Relaxed structures from a DFT study of Cd on Si's site at the Frank partial of interstitial type in Si (Fd-3m)

They can include metastable forms and reference structures, such as a clean host or a free molecule. Learned potentials proposed many of the starting structures, and made any amorphous part.

The defect in the dipole's cell (CdSi623, charge -2), relaxed in r2SCAN:
624
Lattice="20.0514 -20.3168 -0.0005 20.2121 20.3168 -0.0013 0 0 15.3992" pbc="T T T"
Si 25.344 -12.41 0.014
Si 25.361 -10.07 0.046
Si 18.632 -9.758 0.017
Si 14.1 -9.14 0.006
Si 20.884 -9.016 0.033
Si 14.137 -6.75 0.042
Si 27.836 2.893 0.04
Si 25.569 6.784 0.034
Si 18.812 9.019 0.034
Si 25.6 9.175 0
Si 21.062 9.768 0.013
Si 14.338 12.394 0.021
Si 27.648 -9.552 0.085
Si 27.652 -7.178 0.091
Si 20.919 -6.664 0.066
Si 29.932 -6.655 0.073
Si 23.199 -5.982 0.082
Si 16.371 -5.885 0.063
Si 29.95 -4.297 0.093
Si 23.258 -3.603 0.114
Si 16.397 -3.507 0.111
Si 25.544 -2.894 0.132
Si 11.814 -2.799 0.117
Si 18.675 -2.734 0.116
Si 25.431 -0.457 0.143
Si 21.052 2.745 0.113
Si 23.327 3.524 0.1
Si 16.463 3.604 0.128
Si 23.341 5.904 0.055
Si 16.506 5.979 0.09
Si 9.777 6.55 0.123
Si 18.785 6.667 0.069
Si 12.044 7.128 0.108
Si 12.044 9.505 0.088
Si 14.326 10.049 0.053
Si 18.735 -0.363 0.182
Si 21.014 0.374 0.175
Si 27.58 0.459 0.21
Si 14.176 2.894 0.158
Si 9.756 4.156 0.17
Si 14.189 0.478 0.273
Si 11.928 -0.291 0.423
Si 8.296 -1.338 1.473
Si 6.007 -1.138 1.602
Si 31.184 1.309 1.586
Si 5.945 1.123 1.658
Si 33.509 1.139 1.699
Si 3.833 1.95 1.747
Si 22.07 18.346 1.74
Si 19.718 -19.149 1.765
Si 6.405 -4.768 1.842
Si 8.522 -3.631 1.843
Si 35.727 -1.932 1.797
Si 33.583 -1.119 1.765
Si 37.78 1.979 1.753
Si 31.126 3.649 1.847
Si 33.256 4.79 1.85
Si 22.135 16.004 1.839
Si 19.919 19.156 1.766
Si 24.105 -16.067 1.872
Si 17.532 -15.994 1.85
Si 19.73 -15.207 1.863
Si 26.434 -13.262 1.939
Si 13.042 -13.194 1.876
Si 19.73 -12.876 1.901
Si 15.231 -12.22 1.895
Si 21.968 -12.156 1.918
Si 15.254 -9.858 1.928
Si 10.801 -9.549 1.894
Si 17.488 -9.011 1.945
Si 10.875 -7.179 1.888
Si 33.319 -4.737 1.905
Si 35.61 -4.245 1.879
Si 6.353 4.731 1.897
Si 28.828 7.228 1.888
Si 22.214 9.029 1.94
Si 28.899 9.597 1.891
Si 24.443 9.886 1.921
Si 17.713 12.152 1.919
Si 24.454 12.245 1.887
Si 19.949 12.881 1.898
Si 26.639 13.222 1.867
Si 13.247 13.25 1.947
Si 19.939 15.214 1.86
Si 28.738 -10.459 2.018
Si 21.994 -9.823 1.955
Si 24.27 -9.209 1.973
Si 31.003 -7.53 2.022
Si 24.298 -6.851 2
Si 17.52 -6.647 1.983
Si 26.575 -6.251 2.016
Si 12.983 -6.005 1.97
Si 19.786 -5.879 1.997
Si 26.667 -3.862 2.028
Si 12.986 -3.577 2.032
Si 19.833 -3.515 2.034
Si 22.127 -2.79 2.045
Si 15.243 -2.723 2.043
Cd 28.69 -0.903 2.007
Si 24.497 2.738 2.03
Si 19.899 3.527 2.034
Si 26.743 3.615 2.019
Si 19.93 5.891 1.996
Si 26.727 6.044 1.966
Si 13.113 6.198 2.038
Si 22.192 6.665 1.976
Si 15.394 6.822 2.012
Si 8.689 7.482 2.033
Si 15.417 9.186 1.979
Si 17.694 9.815 1.956
Si 10.958 10.416 2.018
Si 28.991 -3.403 2.053
Si 22.183 -0.415 2.108
Si 24.471 0.34 2.134
Si 17.591 0.426 2.111
Si 17.611 2.8 2.055
Si 10.794 3.151 2.131
Si 13.075 3.794 2.074
Si 15.324 -0.332 2.17
Si 10.881 0.716 2.425
Si 8.825 -0.068 3.335
Si 5.026 -1.93 3.549
Si 30.649 0.204 3.609
Si 7.147 1.592 3.577
Si 34.605 1.95 3.581
Si 20.738 -18.346 3.692
Si 32.34 -1.562 3.692
Si 2.868 -1.163 3.654
Si 36.805 -1.142 3.684
Si 2.826 1.151 3.67
Si 36.764 1.174 3.663
Si 18.897 18.355 3.691
Si 20.812 -16.003 3.782
Si 23.032 -15.27 3.8
Si 16.434 -15.22 3.778
Si 23.063 -12.957 3.84
Si 16.404 -12.894 3.815
Si 18.623 -12.094 3.829
Si 11.95 -10.202 3.822
Si 7.6 -7.703 3.798
Si 9.724 -6.528 3.803
Si 5.196 -4.218 3.757
Si 9.749 -4.144 3.79
Si 32.237 -3.885 3.839
Si 7.439 3.876 3.819
Si 29.978 4.234 3.814
Si 34.471 4.245 3.766
Si 29.984 6.604 3.812
Si 32.106 7.757 3.808
Si 25.6 9.177 3.85
Si 27.753 10.253 3.818
Si 21.066 12.11 3.825
Si 23.281 12.918 3.808
Si 16.617 12.956 3.841
Si 23.237 15.24 3.769
Si 16.639 15.271 3.802
Si 18.856 16.01 3.779
Si 25.346 -12.406 3.865
Si 25.364 -10.065 3.898
Si 18.639 -9.75 3.867
Si 27.651 -9.543 3.939
Si 14.105 -9.137 3.856
Si 20.893 -9.007 3.883
Si 27.652 -7.165 3.948
Si 14.139 -6.747 3.892
Si 20.935 -6.652 3.917
Si 23.221 -5.97 3.929
Si 16.373 -5.884 3.911
Si 23.336 3.523 3.943
Si 23.345 5.905 3.903
Si 16.505 5.979 3.939
Si 18.785 6.668 3.917
Si 25.572 6.787 3.885
Si 18.811 9.019 3.882
Si 12.043 9.506 3.942
Si 21.062 9.768 3.862
Si 14.326 10.049 3.902
Si 14.338 12.393 3.87
Si 29.927 -6.628 3.982
Si 29.946 -4.258 4.017
Si 23.298 -3.587 3.954
Si 16.4 -3.506 3.958
Si 25.615 -2.906 3.959
Si 11.813 -2.799 3.967
Si 18.679 -2.733 3.962
Si 25.796 -0.48 4.006
Si 18.742 -0.363 4.024
Si 21.025 0.374 4.013
Si 21.06 2.746 3.958
Si 14.175 2.895 4.008
Si 27.947 2.916 3.985
Si 16.463 3.605 3.977
Si 9.755 4.157 4.021
Si 9.776 6.551 3.973
Si 12.043 7.129 3.959
Si 14.188 0.478 4.122
Si 11.926 -0.291 4.273
Si 28.192 0.462 4.341
Si 8.293 -1.338 5.324
Si 6.004 -1.138 5.451
Si 33.684 -1.115 5.543
Si 5.941 1.123 5.507
Si 33.714 1.15 5.519
Si 31.449 1.446 5.469
Si 19.718 -19.146 5.612
Si 35.801 -1.947 5.605
Si 3.829 1.95 5.596
Si 37.781 1.984 5.599
Si 22.068 18.349 5.588
Si 19.917 19.158 5.611
Si 24.105 -16.067 5.722
Si 17.534 -15.988 5.697
Si 19.734 -15.203 5.711
Si 13.063 -13.168 5.733
Si 15.248 -12.205 5.747
Si 10.803 -9.547 5.747
Si 10.875 -7.178 5.739
Si 6.404 -4.767 5.691
Si 35.624 -4.252 5.729
Si 8.521 -3.631 5.692
Si 31.185 3.732 5.735
Si 6.352 4.731 5.747
Si 33.304 4.826 5.713
Si 28.829 7.237 5.748
Si 28.899 9.604 5.746
Si 24.453 12.246 5.736
Si 19.949 12.882 5.746
Si 26.639 13.223 5.717
Si 19.939 15.214 5.707
Si 22.134 16.007 5.687
Si 26.434 -13.261 5.79
Si 19.736 -12.87 5.75
Si 21.975 -12.147 5.768
Si 15.261 -9.848 5.779
Si 22.005 -9.81 5.805
Si 24.283 -9.188 5.824
Si 17.494 -9.004 5.795
Si 17.525 -6.642 5.831
Si 12.984 -6.005 5.82
Si 19.792 -5.875 5.844
Si 33.331 -4.738 5.76
Si 19.93 5.891 5.843
Si 26.725 6.062 5.821
Si 22.192 6.665 5.823
Si 22.213 9.029 5.789
Si 15.417 9.186 5.828
Si 17.693 9.817 5.804
Si 24.442 9.887 5.771
Si 17.713 12.153 5.767
Si 13.253 13.249 5.796
Si 28.74 -10.456 5.87
Si 31.009 -7.536 5.889
Si 24.317 -6.823 5.855
Si 26.6 -6.214 5.877
Si 26.652 -3.803 5.908
Si 12.986 -3.577 5.881
Si 19.843 -3.51 5.876
Si 22.141 -2.789 5.88
Si 15.244 -2.723 5.89
Si 22.23 -0.415 5.905
Si 24.549 0.339 5.918
Si 24.505 2.74 5.866
Si 17.613 2.8 5.901
Si 19.901 3.527 5.877
Si 26.734 3.639 5.885
Si 13.073 3.794 5.923
Si 13.113 6.199 5.888
Si 15.393 6.823 5.861
Si 8.689 7.484 5.883
Si 10.961 10.411 5.878
Si 28.927 -3.159 5.959
Si 15.325 -0.333 6.016
Si 17.594 0.425 5.953
Si 10.792 3.151 5.98
Si 10.875 0.716 6.274
Si 28.878 -0.704 6.353
Si 8.819 -0.067 7.186
Si 30.896 0.098 7.277
Si 5.024 -1.928 7.399
Si 7.139 1.592 7.429
Si 20.736 -18.345 7.543
Si 32.55 -1.579 7.499
Si 2.866 -1.162 7.504
Si 36.812 -1.143 7.53
Si 2.825 1.151 7.521
Si 36.805 1.173 7.53
Si 34.66 1.957 7.464
Si 18.902 18.354 7.541
Si 20.812 -16.001 7.632
Si 23.032 -15.268 7.65
Si 16.452 -15.214 7.634
Si 7.597 -7.699 7.65
Si 5.195 -4.217 7.607
Si 9.748 -4.143 7.64
Si 34.495 4.25 7.629
Si 23.236 15.243 7.617
Si 18.862 16.01 7.631
Si 23.066 -12.953 7.69
Si 16.411 -12.891 7.668
Si 25.349 -12.399 7.715
Si 18.628 -12.092 7.681
Si 11.949 -10.205 7.674
Si 25.37 -10.056 7.748
Si 18.639 -9.751 7.717
Si 14.104 -9.137 7.707
Si 20.892 -9.009 7.733
Si 14.139 -6.747 7.741
Si 9.723 -6.527 7.654
Si 32.253 -3.872 7.681
Si 7.438 3.875 7.669
Si 29.941 4.207 7.669
Si 23.343 5.902 7.749
Si 29.973 6.588 7.669
Si 25.565 6.793 7.739
Si 32.1 7.751 7.66
Si 18.811 9.019 7.73
Si 25.596 9.182 7.702
Si 21.06 9.77 7.709
Si 27.75 10.257 7.671
Si 21.066 12.112 7.673
Si 14.342 12.393 7.72
Si 23.28 12.922 7.655
Si 16.621 12.954 7.692
Si 16.647 15.269 7.655
Si 27.657 -9.532 7.79
Si 27.66 -7.15 7.802
Si 20.926 -6.658 7.767
Si 29.925 -6.571 7.814
Si 23.207 -5.975 7.782
Si 16.374 -5.883 7.76
Si 23.261 -3.599 7.814
Si 16.401 -3.505 7.805
Si 25.548 -2.893 7.837
Si 11.813 -2.799 7.816
Si 18.682 -2.732 7.804
Si 21.048 0.372 7.831
Si 21.058 2.745 7.802
Si 27.896 2.838 7.818
Si 23.332 3.518 7.786
Si 16.461 3.604 7.822
Si 16.505 5.978 7.786
Si 9.776 6.551 7.824
Si 18.784 6.668 7.763
Si 12.044 7.126 7.812
Si 12.045 9.504 7.797
Si 14.328 10.048 7.753
Si 29.943 -4.17 7.859
Si 25.549 -0.47 7.94
Si 18.756 -0.363 7.854
Si 14.175 2.892 7.854
Si 9.754 4.156 7.871
Si 14.184 0.476 7.965
Si 11.924 -0.292 8.119
Si 27.79 0.317 8.146
Si 8.287 -1.337 9.175
Si 31.393 1.371 9.246
Si 5.997 -1.138 9.305
Si 33.74 -1.105 9.426
Si 5.934 1.123 9.361
Si 33.676 1.157 9.361
Si 22.069 18.347 9.44
Si 19.732 -19.147 9.472
Si 6.402 -4.764 9.542
Si 8.521 -3.63 9.543
Si 35.842 -1.946 9.473
Si 3.82 1.949 9.451
Si 37.8 1.984 9.468
Si 22.138 16.005 9.539
Si 19.918 19.157 9.465
Si 24.103 -16.068 9.573
Si 17.543 -15.989 9.553
Si 19.739 -15.203 9.565
Si 26.435 -13.259 9.639
Si 13.056 -13.185 9.581
Si 19.738 -12.87 9.602
Si 15.241 -12.214 9.597
Si 21.976 -12.147 9.619
Si 15.257 -9.855 9.629
Si 10.801 -9.549 9.597
Si 17.489 -9.01 9.645
Si 10.874 -7.179 9.588
Si 33.332 -4.737 9.606
Si 35.627 -4.248 9.578
Si 31.171 3.673 9.562
Si 6.351 4.733 9.597
Si 33.286 4.804 9.559
Si 28.819 7.233 9.598
Si 22.21 9.031 9.636
Si 28.896 9.601 9.596
Si 24.435 9.898 9.618
Si 17.717 12.15 9.618
Si 24.449 12.254 9.585
Si 19.951 12.881 9.597
Si 26.637 13.227 9.568
Si 13.256 13.252 9.644
Si 19.944 15.213 9.559
Si 28.741 -10.452 9.718
Si 22.003 -9.812 9.655
Si 24.281 -9.189 9.675
Si 31.005 -7.504 9.726
Si 24.309 -6.826 9.705
Si 17.518 -6.648 9.682
Si 26.591 -6.211 9.727
Si 12.983 -6.005 9.669
Si 19.781 -5.881 9.695
Si 12.986 -3.577 9.729
Si 19.822 -3.518 9.73
Si 22.108 -2.793 9.74
Si 15.243 -2.724 9.737
Si 24.47 2.74 9.727
Si 17.607 2.799 9.746
Si 19.893 3.527 9.721
Si 26.717 3.613 9.724
Si 19.926 5.892 9.689
Si 26.717 6.046 9.664
Si 13.116 6.191 9.735
Si 22.186 6.666 9.668
Si 15.396 6.82 9.71
Si 8.69 7.486 9.732
Si 15.421 9.183 9.677
Si 17.696 9.814 9.654
Si 10.958 10.431 9.718
Si 26.63 -3.802 9.758
Si 28.907 -3.156 9.817
Si 22.133 -0.417 9.789
Si 24.393 0.345 9.826
Si 17.59 0.424 9.786
Si 10.794 3.148 9.829
Si 13.077 3.789 9.772
Si 15.323 -0.334 9.856
Si 28.816 -0.713 10.115
Si 10.881 0.714 10.123
Si 8.825 -0.067 11.034
Si 30.841 0.078 11.086
Si 5.016 -1.928 11.254
Si 32.518 -1.585 11.33
Si 7.145 1.592 11.275
Si 34.631 1.949 11.312
Si 20.728 -18.348 11.411
Si 2.855 -1.163 11.363
Si 36.828 -1.141 11.401
Si 2.818 1.15 11.381
Si 36.784 1.174 11.381
Si 18.913 18.354 11.404
Si 20.812 -16.004 11.487
Si 23.032 -15.269 11.501
Si 16.444 -15.22 11.483
Si 23.065 -12.955 11.541
Si 16.406 -12.896 11.518
Si 18.624 -12.096 11.53
Si 11.946 -10.212 11.522
Si 7.598 -7.698 11.498
Si 9.723 -6.526 11.503
Si 5.195 -4.217 11.459
Si 9.75 -4.142 11.49
Si 32.246 -3.879 11.526
Si 7.438 3.875 11.517
Si 29.936 4.183 11.5
Si 34.485 4.243 11.477
Si 29.973 6.57 11.508
Si 32.095 7.743 11.505
Si 25.592 9.19 11.541
Si 27.748 10.259 11.518
Si 21.065 12.11 11.526
Si 23.28 12.919 11.51
Si 16.624 12.953 11.541
Si 23.236 15.242 11.472
Si 16.65 15.268 11.503
Si 18.864 16.01 11.481
Si 25.348 -12.402 11.565
Si 25.368 -10.059 11.598
Si 18.635 -9.755 11.567
Si 27.655 -9.534 11.638
Si 14.1 -9.142 11.556
Si 20.887 -9.014 11.582
Si 27.655 -7.152 11.649
Si 14.135 -6.751 11.591
Si 20.919 -6.663 11.617
Si 23.199 -5.98 11.632
Si 16.368 -5.888 11.61
Si 23.303 3.532 11.636
Si 23.33 5.911 11.597
Si 16.507 5.977 11.638
Si 18.786 6.666 11.616
Si 25.552 6.805 11.571
Si 18.812 9.018 11.583
Si 12.048 9.498 11.63
Si 21.062 9.767 11.562
Si 14.329 10.046 11.6
Si 14.346 12.389 11.567
Si 29.92 -6.571 11.663
Si 29.933 -4.168 11.713
Si 23.244 -3.604 11.664
Si 16.392 -3.51 11.657
Si 25.527 -2.897 11.686
Si 11.816 -2.799 11.666
Si 18.667 -2.737 11.66
Si 18.702 -0.366 11.71
Si 20.961 0.375 11.691
Si 21.034 2.747 11.652
Si 27.88 2.827 11.655
Si 14.178 2.892 11.706
Si 16.465 3.602 11.674
Si 9.755 4.154 11.719
Si 9.777 6.549 11.671
Si 12.046 7.122 11.653
Si 25.507 -0.474 11.781
Si 14.196 0.476 11.818
Si 27.763 0.298 11.938
Si 11.932 -0.291 11.969
Si 8.293 -1.338 13.022
Si 31.347 1.353 13.081
Si 6.005 -1.138 13.151
Si 5.945 1.123 13.209
Si 33.633 1.147 13.206
Si 19.698 -19.148 13.334
Si 35.81 -1.946 13.321
Si 33.698 -1.115 13.274
Si 3.833 1.949 13.298
Si 37.754 1.977 13.335
Si 22.058 18.349 13.303
Si 19.903 19.156 13.336
Si 24.105 -16.068 13.423
Si 17.531 -15.994 13.405
Si 19.731 -15.207 13.415
Si 13.05 -13.191 13.427
Si 15.235 -12.218 13.445
Si 10.8 -9.549 13.444
Si 10.875 -7.18 13.437
Si 6.404 -4.766 13.392
Si 33.336 -4.745 13.446
Si 35.627 -4.252 13.423
Si 8.523 -3.631 13.392
Si 31.16 3.66 13.4
Si 6.352 4.73 13.446
Si 33.276 4.796 13.406
Si 28.819 7.229 13.435
Si 28.897 9.597 13.439
Si 24.453 12.245 13.437
Si 19.949 12.881 13.449
Si 26.638 13.224 13.418
Si 19.939 15.214 13.412
Si 22.134 16.006 13.392
Si 26.434 -13.263 13.488
Si 19.732 -12.875 13.452
Si 21.97 -12.152 13.468
Si 15.253 -9.858 13.478
Si 21.998 -9.817 13.504
Si 24.276 -9.196 13.524
Si 17.485 -9.013 13.495
Si 31.014 -7.551 13.547
Si 17.514 -6.651 13.532
Si 12.983 -6.005 13.52
Si 19.776 -5.886 13.545
Si 26.681 3.658 13.53
Si 19.928 5.891 13.545
Si 26.703 6.069 13.49
Si 22.189 6.665 13.526
Si 22.212 9.029 13.49
Si 15.418 9.185 13.529
Si 17.694 9.815 13.506
Si 24.441 9.886 13.471
Si 17.713 12.152 13.471
Si 13.257 13.244 13.489
Si 28.74 -10.461 13.564
Si 24.304 -6.833 13.554
Si 26.585 -6.222 13.575
Si 26.619 -3.815 13.599
Si 12.986 -3.577 13.582
Si 19.816 -3.523 13.582
Si 22.101 -2.797 13.592
Si 15.243 -2.724 13.592
Si 22.078 -0.42 13.615
Si 24.308 0.348 13.632
Si 24.448 2.745 13.562
Si 17.609 2.8 13.604
Si 19.896 3.527 13.583
Si 13.076 3.793 13.622
Si 13.115 6.197 13.585
Si 15.396 6.821 13.561
Si 8.689 7.48 13.58
Si 10.963 10.401 13.553
Si 28.889 -3.163 13.67
Si 15.324 -0.333 13.72
Si 17.59 0.425 13.66
Si 10.794 3.149 13.679
Si 28.757 -0.696 13.934
Si 10.884 0.715 13.973
Si 8.827 -0.069 14.883
Si 30.78 0.061 14.93
Si 5.029 -1.93 15.1
Si 7.149 1.592 15.127
Si 20.74 -18.347 15.247
Si 32.467 -1.596 15.18
Si 2.872 -1.163 15.208
Si 2.828 1.15 15.222
Si 36.715 1.17 15.249
Si 34.539 1.929 15.193
Si 20.811 -16.005 15.334
Si 16.43 -15.227 15.333
Si 7.599 -7.703 15.347
Si 5.196 -4.218 15.308
Si 9.75 -4.144 15.34
Si 36.766 -1.146 15.27
Si 29.927 4.191 15.331
Si 34.468 4.232 15.327
Si 29.971 6.573 15.35
Si 23.237 15.24 15.32
Si 18.855 16.011 15.333
Si 18.869 18.358 15.265
Si 23.03 -15.272 15.35
Si 23.062 -12.959 15.39
Si 16.398 -12.902 15.367
Si 18.617 -12.101 15.38
Si 11.946 -10.21 15.37
Si 9.723 -6.528 15.352
Si 32.242 -3.901 15.361
Si 7.44 3.876 15.368
Si 32.092 7.746 15.351
Si 27.752 10.253 15.366
Si 21.066 12.11 15.376
Si 23.281 12.918 15.358
Si 16.617 12.957 15.394
Si 16.639 15.273 15.357
